Computed values

Formula  Space group  System  Theory  Remark  Result
h-boron nitride  P6$_3$/mmc  complex formed by a H interstitial and a H interstitial, at the measured lattice, charge 0, nearly C2h symmetry, local vibrational mode: the only one, mainly a stretch of H-H  DFT-r2SCAN  -  1D anharmonic fundamental frequency along this mode 4219 cm⁻¹; first-overtone band position including anharmonicity 8197 cm⁻¹; anharmonic fundamental ν$_{01}$ of the doubly deuterated isotopologue (both H → D) 3034 cm⁻¹; anharmonic isotopic frequency ratio ν_H/ν$_D$ 1.390; relative anharmonic shift from the harmonic wavenumber -5.3 %
glassy InGaZnO$_4$  -  Zn atom (bonded to 4 O; 3.10 Å from the defect) at interstitial H (charge -1; as a hydroxyl; nearest metals Zn at 2.2 Å, Zn at 2.4 Å, In at 2.8 Å, Ga at 2.9 Å and Zn at 3.1 Å)  HSE06 on r²SCAN geometries  such values missed their lab check; a learned potential made the glass; metals trap two of the electrons, and in HSE06 such forms are almost never as stable as charge +1; includes a lasting rearrangement of the glass  ⁶⁷Zn quadrupolar coupling constant C_Q 21.1 MHz
coherently strained Al$_{0.25}$Ga$_{0.75}$N on GaN(0001)  -  Ga atom (bonded to 3 N at 1.88 Å; 2.0 Å from the defect's centre; 3.5 Å into the GaN from the interface at the N face (000-1) of GaN) at interstitial H (charge +1; 5.4 Å into the GaN from the interface at the N face (000-1) of GaN) in a stack  HSE06 ΔSCF  atoms' shifts narrowly missed their lab check; one small model of the interface; the alloy is an ordered stand-in  Ga 2p core-level shift relative to the mean binding energy inside defect-free GaN 1.13 eV
bare monoclinic ZrO2(-111)  -  N atom (in C3H10NSi; bonded to H and Si, and to 2 Zr of the surface) of reacted SiMe3(NHSiMe3) (split into C3H9Si (on O) and C3H10NSi (on Zr)), coverage 0.75 per nm²  PBEsol ΔSCF on r²SCAN+rVV10 geometries  its lab check passed, but had no case like this; other products may be lower  N 1s core-electron binding energy (CEBE) from the adsorbate-free substrate's vacuum level on a scale anchored to one measured line 402.03 eV
lithium- and silicon-codoped wurtzite AlN, with 12.5% and 25% of cation sites occupied, respectively  -  fully relaxed, single Al$_{30}$Si$_{12}$Li$_6$N$_{48}$ SQS  DFT-HSE06  -  ε$_⊥$^S (static, E ⊥ c) 8.18; static dielectric constant along c at fixed strain 9.59
molybdenum (Mo)  Im$\bar{3}$m  N_i at the 71° mixed 1/2⟨111⟩ dislocation, 1/2⟨111⟩(110) slip system, dislocation line along ⟨111⟩, one defect every 8.1 Å along the dislocation  RPBE on PBEsol geometries  the same calculation in r2SCAN missed its lab check in other metals  dislocation binding energy E$_b$ (E$_b$ > 0 means attraction) 1.45 eV
the gas-phase dissociative electron attachment e⁻ + Nb(NtBu)Br → Nb(NtBu)⁻ + Br  -  -  r²SCAN-D4//ωB97X-D3(BJ)  not checked against measurements  thermochemical onset at 0 K 3.43 eV
reaction Ni(CO)4* → Ni(CO)3* + CO* on Al/Ni-terminated NiAl(110) precovered with 5.3 CH3 per nm²  -  A = 0.94 nm²  optB88-vdW//rev-vdW-DF2  the same calculation in rev-vdW-DF2 missed its lab check on clean surfaces' barriers; the layer rearranges into a lower form than its reference; counts from the reactant's rearranged layer; the top may be too high, as its layer is in a higher form than the reactant's  activation energy from the adsorbed reactant 0.24 eV
bare W(110) surface  -  MoF6 adsorbed on a full inhibitor layer of bis(dimethylamino)dimethylsilane (bound by SiMe2(NMe2)2 → SiC4H12N* + C2H6N*; 1.3 per nm²), 1.48 nm² slab cell, gas phase at 10 Pa  transition-state theory on optB88-vdW//r²SCAN+rVV10  not checked against measurements; with estimated vibrations  lg θ$_{eq}$ for molecular adsorption at 400 °C, with no reactions considered 0.0
amorphous Si$_2$N$_2$O substrate exposing 1.7 NH$_2$, 3.4 OH and 3.4 NH sites per square nanometer  -  reaction N-H* + SiH3Me → N-SiH2Me* + H2 (SiH3Me = methylsilane), 1.18 nm² slab cell, gas phase at 10 Pa  transition-state theory on r²SCAN+rVV10  this method missed its lab check on sticking probabilities; its edge-sharing tetrahedra may be unusually reactive; one patch of a glass that a learned potential made; the slab has a lower form; with estimated vibrations  log10(r$_{net}$ / s⁻¹) per site at 150 °C, competing reactions neglected -13.5; log10(r$_{net}$ / s⁻¹) per site at 250 °C, competing reactions neglected -10.9; log10(r$_{net}$ / s⁻¹) per site at 350 °C, competing reactions neglected -9.1; log10(r$_{net}$ / s⁻¹) per site at 450 °C, competing reactions neglected -7.8
diamond (carbon)  -  Ti interstitial, electrically neutral  HSE06 (partly with r²SCAN force constants) + T-matrix and Boltzmann transport  the same calculation in r2SCAN missed its lab check; from a small supercell, whose images affect the defect strongly  κ$_{lat}$(300 K) at a defect concentration of 1×10¹⁷ cm⁻³ 2590 W/m·K; lattice thermal conductivity κ$_L$ (300 K, 1e18 defects/cm³) 2360 W/m·K; lattice heat conductivity for 1 × 10¹⁹ defects per cubic centimeter at room temperature 1460 W/m·K; phononic thermal conductivity at room temperature with 1 × 10²⁰ defects per cubic centimeter 551 W/m·K
bare Ru(0001) surface  -  reaction OctPO3H2 → C8H18O3P* + H* (by C-H scission; OctPO3H2 = octylphosphonic acid), 1.57 nm² slab cell, gas phase at 10 Pa  transition-state theory on r²SCAN+rVV10  this method missed its lab check on sticking probabilities; crowded by its periodic images; with estimated vibrations  lg(A/s⁻¹) for the forward reaction of the adsorbed reactant, T = 250 °C 12.2; log10 of the first-order rate constant for reaction of the adsorbed species, in s⁻¹, at 250 °C 7.5
niobium disilicide (NbSi$_2$)  P6$_2$22  native Si interstitial  RPBE + defect scattering theory  not checked against measurements; another form has nearly the same energy  Tr(Δρ$_0$)/(3c) (c → 0) 50.7 μΩ cm per at.%
the reaction CH3CH2CH2CH3* → CH3CH2CH2CH2* + H* on Pt(111)  -  -  optB88-vdW//rev-vdW-DF2  the same calculation in rev-vdW-DF2 missed its lab check  activation energy from the adsorbed reactant 0.79 eV; apparent activation barrier, referenced to the gas-phase reactant 0.13 eV
ditantalum nitride (Ta$_2$N)  P$\bar{3}$m1  S randomly substituted for N, defect-to-lattice-site ratio 12.1:100, corresponding to 36% of the nitrogen positions  DFT-PBEsol  -  crystal density 14.7 g/cm^3; volume dilatation referred to a perfect lattice of as many sites (uncertain by no less than 0.5 percentage points) 9.3 %
a-InGaZnO (In:Ga:Zn = 1:3:6)  -  O atom (bonded to 1 In, 1 Ga and 1 Zn; 3.29 Å from the defect) at an O vacancy (charge 0; the missing O was bonded to 1 In, 2 Ga and 1 Zn; nearest metals Ga at 1.7 Å, Ga at 1.7 Å, Zn at 1.8 Å, In at 2.7 Å and Ga at 3.2 Å)  HSE06 on r²SCAN geometries  such values missed their lab check; a learned potential made the glass  oxygen-17 quadrupolar coupling C_Q 6.10 MHz
atomic Cl adsorbed on amorphous SiO2 with 2.1 OSiMe3 and 2.1 OH per nm²  -  areal density of adsorbates: 0.69 nm⁻²  RPBE-D3//r²SCAN+rVV10  not checked against measurements; distant slab atoms move, so it may depend on the cell's size; one small patch, and a learned potential made the glass; the surface is metastable, as it has a lower form; at best metastable, as a reacted form is lower in r2SCAN+rVV10  adsorbate binding energy E$_b$ (more negative = stronger binding) -0.49 eV; adsorption energy E$_{ads}$, with ½ E(Cl$_2$) as the adsorbate reference 0.81 eV
indium gallium oxide (amorphous, 1 In per 2 Ga)  -  In atom (neighbours O at 2.06, 2.10, 2.11, 2.17 and 2.30 Å; nearest metal Ga at 2.92 Å; 4.73 Å from the defect) at an O vacancy (charge +1; the missing O was bonded to 2 In and 1 Ga; nearest metals Ga at 1.9 Å, In at 2.1 Å, In at 2.4 Å, Ga at 3.0 Å and Ga at 3.4 Å)  DFT-r2SCAN  not checked against measurements; a learned potential made the glass; this method's Ga and In couplings were 30 to 70% too small in two measured radicals; the isotropic part lacks core polarization; this form is never the stable one in HSE06  isotropic ¹¹⁵In HFCC 133 MHz; ¹¹⁵In HFCC (smallest-magnitude principal component) 129 MHz; principal ¹¹⁵In hyperfine coupling constant of intermediate magnitude 129 MHz; principal value of A(¹¹⁵In) with the largest magnitude 142 MHz
gaseous AlH2(nBu)  -  name: butyldihydridoaluminium  binary-encounter-Bethe (BEB) theory on Hartree-Fock orbitals with an ωB97M-V threshold  not checked against measurements  total electron impact ionisation cross-section at 10 eV 0.0723 Å²; total electron impact ionisation cross-section at 12 eV 0.541 Å²; total electron impact ionisation cross-section at 15 eV 2.01 Å²; total electron impact ionisation cross-section at 20 eV 5.41 Å²; total electron impact ionisation cross-section at 30 eV 10.2 Å²; total electron impact ionisation cross-section at 50 eV 13.9 Å²
gallium zinc oxide (amorphous, 1 Ga per 5 Zn)  -  Zn atom (bonded to 4 O at 1.91 to 2.05 Å), melt-quench model no. 1, without defects  r²SCAN with semicore states  such values missed their lab check; a learned potential made the glass; the sign means little, as η is near 1  ⁶⁷Zn quadrupolar coupling constant C_Q 23.2 MHz
Bi single atom on defective free-standing 1H-MoSe$_2$ monolayer with one missing Mo atom  -  -  RPBE on r²SCAN+rVV10 geometries  the same calculation in r2SCAN+rVV10 missed its lab check  −ΔE$_{ads}$ at the most stable site, relative to the free atom 2.50 eV; energy at the penetration transition state, referenced to the free atom -0.36 eV; energy change from an adatom on the pristine sheet to the most stable site -2.54 eV; energy of the penetration transition state referenced to the adatom on the pristine sheet -0.40 eV
isolated neutral Ca–Nb atom pair  -  lowest state identified, spin-unrestricted SCF  scalar-relativistic r²SCAN  -  number of spin-up minus spin-down electrons with the atoms 0.25 Å apart 3; number of spin-up minus spin-down electrons with the atoms 0.3 Å apart 5; number of spin-up minus spin-down electrons with the atoms 0.35 Å apart 3; number of spin-up minus spin-down electrons with the atoms 0.4 Å apart 3; number of spin-up minus spin-down electrons with the atoms 0.45 Å apart 3; number of spin-up minus spin-down electrons with the atoms 0.5 Å apart 1
clean Si0.25Ge0.75(001)-2×1  -  gain peak (mostly the Si-H stretch of SiH bonded to two Ge and Si) in the infrared difference spectrum (after less before, reacting groups only, field normal to the surface, 20 cm-1 line width) of the step SiH4(g) → SiH3* + H* (at the two atoms of one dimer (bare Si and bare Si)), simulation cell of 2.5 nm²  r²SCAN+rVV10  not checked against measurements; this method's intensities are noisy on Si and Ge, and weak ones by twofold or more; the product may have lower forms  infrared intensity per cell of a single line as high as the gain peak 11 km/mol
SiO$_2$/4H-SiC (polar faces)  -  C atom (bonded to 1 H at 1.09 Å and 3 Si at 1.86 Å; 0.8 Å into the 4H-SiC from the interface at the C face (000-1) of 4H-SiC) in a stack  PBEsol ΔSCF on HSE06 geometries  atoms' shifts narrowly missed their lab check; one small model of the interface  C 1s binding energy shift relative to the average inside the 4H-SiC 0.14 eV; initial-state component of the C 1s BE shift (vs. mean BE inside the 4H-SiC) -0.26 eV; screening contribution to the C 1s binding energy shift relative to the average in the 4H-SiC interior 0.40 eV